| Formula | Case | Theory | net spin moment [μB per atom] |
|---|---|---|---|
| Pt4Ni5 | (100)-cut slab, about 8 Å thick ({110} on the underlying cubic axes) | GGA-PBEsol | 0.58 |